| crystal | space group | system | method | result | measured |
|---|---|---|---|---|---|
| BiAuBa2 | Fm-3m | carriers: electrons | PBEsol, with HSE06's band energies | mobility of electrons along the most favourable axis, calculated with full matrix elements 580 cm² V⁻¹ s⁻¹; electron weighted mobility μ_w (mobility × DOS mass^(3/2)) 440 cm² V⁻¹ s⁻¹; electron transport relaxation time τ_e 50 fs; magnitude of the Seebeck coefficient at an electron concentration of 10¹⁸ cm⁻³ in that model 460 μV/K; share of electron resistivity from LA and TA phonon scattering (nearest 5%) 5 %; electron density-of-states effective mass (HSE06) 0.83 m₀ | - |
| PbC2NH8I2Br | P1 | - | DFT (r2SCAN) | computed band gap 2.42 eV | - |
| NiAlSi | F-43m | - | DFT (r2SCAN) | minimum plasma energy over polarizations 7.38 eV; median-to-maximum ratio of the plasma frequencies along the three principal axes 1; α_sol (flat surface) 34 %; visible light transmittance of a film 10 nm thick 67 %; −Re(ε)/Im(ε) at a wavelength of 800 nm 4.93; spectral reflectance at 800 nm 90 % | - |
| WTa2Dy2EuN6 | Cmcm | (310)-oriented surface | DFT (r2SCAN) | E_surf 1.86 J/m^2 | - |
| Ti4N3 | R-3m | - | DFT (r2SCAN) | D_calc 5.19 g/cm³; formation energy with respect to competing phases 22 meV/atom; cohesion energy 6.47 eV per atom; DOS at E_F 0.50 per eV per atom | - |
| Ti4NbCN4 | I4/mmm | - | DFT (r2SCAN) | atomic volume 9.9 Å³/atom | - |
| AgHg2AlTe4 | I-4 | temperature: 300, bands: hse06, carriers: electrons, doping: 19 | r2SCAN's bands fitted to HSE06's (with spin-orbit coupling) | HSE06+SOC band gap of the bands used 0.63 eV | - |
| FeO | I-4m2 | - | r2SCAN+U | ΔE_f -1.37 eV per atom | FeO (wüstite, Fm-3m): formation enthalpy = -272 kJ/mol (298.15 K, actual composition about Fe0.95O) |
| wurtzite LiCl | - | - | DFT (r2SCAN) | D_calc 1.72 g/cm³; formation energy with respect to competing phases -2016 meV/atom; cohesion energy 3.51 eV per atom | LiCl (Fm-3m): density = 2.1 g/cm³ (given as relative density), cohesive energy = 165.2 kcal/mol, or 3.582 eV per atom |
| Hf4FeS8 | F-43m | wavelength: 555, thickness: 200 | r2SCAN+rVV10 | minimum plasma energy over polarizations 1.59 eV; median-to-maximum ratio of the plasma frequencies along the three principal axes 1; spectral reflectance at 555 nm 24 %; −Re(ε)/Im(ε) at a wavelength of 555 nm 0.00; CIELAB L* 57; colour coordinate a* 2 | - |
| B2F4 | P2_1/c | - | DFT (r2SCAN) | energy of the first peak relative to the first inflection point 0.4 eV | - |
| ThCoSb | F-43m | - | DFT (r2SCAN) | bulk modulus B 117 GPa | - |
| Zr7S8 | Fm-3m | - | DFT (r2SCAN) | atomic volume 18.6 Å³/atom | - |
| ReV | Pm-3m | - | DFT (r2SCAN) | median-to-maximum ratio of the plasma frequencies along the three principal axes 1; α_sol (flat surface) 38 %; visible light transmittance of a film 10 nm thick 16 %; −Re(ε)/Im(ε) at a wavelength of 633 nm 0.00; spectral reflectance at 633 nm 53 %; reflectance difference between polarizations at 633 nm 0 points | - |
| ordered Ga0.125Al0.875Sb | F-43m | - | r2SCAN+rVV10 | bulk modulus B 57 GPa | - |
| KPOF5 | P-1 | - | r2SCAN+rVV10 | bulk modulus B 28 GPa | - |
| AlFe3Y2 | R-3m | - | DFT (r2SCAN) | largest site-resolved magnetic moment 2.59 Bohr magnetons; magnetization 0.00 T; absolute spin polarisation at the Fermi level 0.00 %; E(lowest non-FM order) − E(FM) -83 meV per magnetic atom | - |
| MnP-type RuAs | - | start: r²SCAN | G0W0@r2SCAN | inelastic lifetime τ of 2 eV electrons in the G0W0 approximation 7.8 fs; mean free path for inelastic scattering of 2 eV electrons at the G0W0 level 2.7 nm; inelastic lifetime τ of 2 eV holes in the G0W0 approximation 3.6 fs; hole λ_inel (2 eV, G₀W₀) 0.8 nm; mean free path for inelastic scattering of 5 eV electrons at the G0W0 level 1.0 nm | - |
| GeTaS3 | Pnma | - | DFT (r2SCAN) | net magnetization 0.00 μB per atom | - |
| Cu5Ag3O4 | C2/m | temperature: 600, bands: hse06, carriers: electrons, doping: 19 | strained cells' levels (r2SCAN, without spin-orbit coupling) | CBM deformation potential E_def 4.4 eV | - |
| Hg3Cs2SiTe6 | C2/c | - | DFT (r2SCAN) | ΔE_f -0.53 eV per atom | - |
| Nb2Ti2LaLi3O12 | Pn-3 | - | hybrid DFT (HSE06) | computed direct band gap 3.68 eV; computed energy gap including spin-orbit interaction 3.64 eV; D_calc 4.91 g/cm³; formation energy with respect to competing phases 47 meV/atom | - |
| ErGaO3 | P63cm | (11-20) surface | DFT (r2SCAN) | E_surf 0.99 J/m^2 | - |
| WBO3 | C2/c | - | DFT (r2SCAN) | computed band gap 0.00 eV | - |